First-principles data

| Crystal | Space group | Case | Method | Remark | Result |
|---|---|---|---|---|---|
| tetragonal TiRh | - | uniaxial strain ε = +3% along [001] | rSCAN | doubtful: the average over energy may be far from the value at the Fermi level itself, and can even change the other way | mean density of states in a window of roughly ±0.2 eV centred on EF 1.158 states/eV per atom |
| Ag6ZnGa | P4/mmm | - | vdW-DF3-opt2 | - | mean density of states in a window of roughly ±0.2 eV centred on EF 0.324 states/eV per atom |
| Rh5Al3 | Cmmm | (001) biaxial strain, ε = -0.5% | r2SCAN | - | mean density of states in a window of roughly ±0.2 eV centred on EF 0.535 states/eV per atom; ΔE vs. the undeformed cell 0.848 meV per atom; avg. in-plane stress (+ = tension) -1.870 GPa |
| Ca3ScAu4 | P4/mmm | - | vdW-DF-cx | - | mean density of states in a window of roughly ±0.2 eV centred on EF 0.727 states/eV per atom |
| RuNi2Pt2Pd | P4/mmm | - | PBEsol | - | mean density of states in a window of roughly ±0.2 eV centred on EF 1.530 states/eV per atom; spin polarisation of the electronic states near the Fermi level -37.95 %; isotropic shear modulus μ (Hill approximation) 114.4 GPa; Young's modulus (Voigt–Reuss–Hill average) 298.4 GPa; elastic constant C11 423.4 GPa; elastic constant C12 160.6 GPa |
| Mg2Ni2Si3 | C2/m | -1% uniaxial strain along [100] | TM | - | mean density of states in a window of roughly ±0.2 eV centred on EF 0.296 states/eV per atom |
| alpha-TiPt | - | (100) biaxial strain, ε = -2% | OFR2 | - | mean density of states in a window of roughly ±0.2 eV centred on EF 0.871 states/eV per atom; avg. Fermi velocity vF 3.827 10⁵ m/s |
| Sc5SiTe4 | I4/m | +3% biaxial strain in the (001) plane | LDA | - | mean density of states in a window of roughly ±0.2 eV centred on EF 0.646 states/eV per atom |
| Zr2Fe2In | P4/mbm | - | TM | - | mean density of states in a window of roughly ±0.2 eV centred on EF 0.799 states/eV per atom; spin polarisation of the electronic states near the Fermi level -3.45 %; max. atomic spin moment ms 1.788 μB |
| Ti3Pd2PtIn3 | P-62m | +1.2% uniaxial strain along [0001] | HSE06 | - | mean density of states in a window of roughly ±0.2 eV centred on EF 0.278 states/eV per atom; spin polarisation of the electronic states near the Fermi level 3.29 %; max. atomic spin moment ms 0.730 μB; ΔE vs. the undeformed cell 1.026 meV per atom; uniaxial stress (tension positive) 1.535 GPa |
| FeRhPdMn | I-4m2 | at 3 GPa | r2SCAN-L | - | mean density of states in a window of roughly ±0.2 eV centred on EF 0.628 states/eV per atom; avg. Fermi velocity vF 3.537 10⁵ m/s; spin polarisation of the electronic states near the Fermi level 26.70 %; max. atomic spin moment ms 3.546 μB |
| Fe2CoGe | F-43m | - | r2SCAN | - | mean density of states in a window of roughly ±0.2 eV centred on EF 0.667 states/eV per atom; avg. Fermi velocity vF 3.622 10⁵ m/s; spin polarisation of the electronic states near the Fermi level -38.80 %; max. atomic spin moment ms 2.807 μB |
| V2Au | I4/mmm | - | r2SCAN | - | mean density of states in a window of roughly ±0.2 eV centred on EF 0.625 states/eV per atom; avg. Fermi velocity vF 3.656 10⁵ m/s |
| Mo4ZrN4 | I4/m | - | SOGGA11 | - | mean density of states in a window of roughly ±0.2 eV centred on EF 0.454 states/eV per atom |
| MgYCu2 | Fm-3m | - | WC | - | mean density of states in a window of roughly ±0.2 eV centred on EF 0.794 states/eV per atom; avg. Fermi velocity vF 4.484 10⁵ m/s |
| Ta7V | Pmmm | - | mBEEF | - | mean density of states in a window of roughly ±0.2 eV centred on EF 1.428 states/eV per atom |